Formula  Case  Theory  Remark  Result
amorphous ternary oxide containing indium and zinc in a mole ratio of 2 to 1  O atom (bonded to 3 In and 1 Zn; 2.77 Å from the defect) at interstitial H (charge +1; as a hydroxyl; nearest metals Zn at 2.7 Å, In at 2.7 Å, In at 2.9 Å, Zn at 3.0 Å and In at 3.2 Å)  r2SCAN meta-GGA  such values missed their lab check; a learned potential made the glass  C_Q(¹⁷O) 3.78 MHz; EFG asymmetry parameter η 0.72
reduced-density amorphous InGaZnO₄ (ρ = 5.24 g cm⁻³)  O atom (bonded to 1 In and 2 Zn; 2.50 Å from the defect) at interstitial H (charge -1; as H on metal; nearest metals Zn at 1.7 Å, Zn at 1.8 Å, Zn at 2.9 Å, In at 3.0 Å and Ga at 3.6 Å)  LAK on r²SCAN geometries  such values missed their lab check; a learned potential made the glass; usually not the lowest form at this charge; includes a lasting rearrangement of the glass  C_Q(¹⁷O) 4.50 MHz
amorphous Ga-Zn oxide (Ga:Zn = 1:5)  O atom (bonded to 4 Zn; 3.03 Å from the defect) at an O vacancy (charge 0; the missing O was bonded to 2 Ga and 1 Zn; nearest metals Ga at 1.4 Å, Ga at 1.6 Å, Zn at 1.7 Å, Zn at 3.3 Å and Zn at 3.4 Å)  r2SCAN meta-GGA  such values missed their lab check; a learned potential made the glass  C_Q(¹⁷O) 2.11 MHz; EFG asymmetry parameter η 0.83
amorphous Ga-Zn oxide (Ga:Zn = 2:1)  O atom (bonded to 1 Ga and 2 Zn at 1.81 to 2.06 Å), defect-free, quenched sample 2  r²SCAN with semicore states  such values missed their lab check; a learned potential made the glass  C_Q(¹⁷O) 5.12 MHz